Compound & Symmetry & Case & Theory & Remark & Result \\
\hline
Cd$_3$(SH)S$_2$Cl & C2/c, no. 15 & (001) surface plane & HSE06, as a correction to r²SCAN+rVV10 & about 1.0 eV less on a face of like energy & ionisation energy (IE) of the most stable crystal face calculated with HSE06 7.73 eV; electron affinity (EA) from the HSE06 hybrid functional 4.96 eV \\
NaLi$_{10}$Ca$_4$NbSi$_4$S$_{20}$ & I222, no. 23 & (100) surface plane & HSE06, as a correction to r²SCAN+rVV10 & - & ionisation energy (IE) of the most stable crystal face calculated with HSE06 7.05 eV; electron affinity (EA) from the HSE06 hybrid functional 4.49 eV \\
CsPbF$_3$ (caesium lead fluoride) & R$\bar{3}$, no. 148 & (01$\bar{1}$2) surface plane & HSE06, as a correction to r²SCAN & - & ionisation energy (IE) of the most stable crystal face calculated with HSE06 6.08 eV; electron affinity (EA) from the HSE06 hybrid functional 0.59 eV \\
Tl$_2$BaSiS$_4$ & P2$_1$/c, no. 14 & (100) surface plane & HSE06, with the vacuum from r²SCAN+rVV10 & - & ionisation energy (IE) of the most stable crystal face calculated with HSE06 5.44 eV \\
CdZn$_3$(OH)Se$_3$Cl & P2$_1$/m, no. 11 & (001) surface plane & HSE06, as a correction to r²SCAN+rVV10 & - & ionisation energy (IE) of the most stable crystal face calculated with HSE06 7.22 eV; electron affinity (EA) from the HSE06 hybrid functional 4.68 eV \\
Ba8Bi4Rh3IrO20 & P1 & (001) surface & HSE06, as a correction to r²SCAN+rVV10 & from the mean of two faces 0.6 eV apart & ionisation energy (IE) of the most stable crystal face calculated with HSE06 2.75 eV; electron affinity (EA) from the HSE06 hybrid functional 1.70 eV \\
LiBaTeF & P4/nmm & (102) surface & HSE06, as a correction to r²SCAN+rVV10 & - & ionisation energy (IE) of the most stable crystal face calculated with HSE06 4.78 eV; electron affinity (EA) from the HSE06 hybrid functional 1.39 eV \\
TlAlS$_2$ & C2/c, no. 15 & (001) surface plane & HSE06, with the vacuum from r²SCAN+rVV10 & - & ionisation energy (IE) of the most stable crystal face calculated with HSE06 6.09 eV \\